[r2SCAN] gadolinium nickel borocarbide (space group I4/mmm): volume = 11 Å³ per atom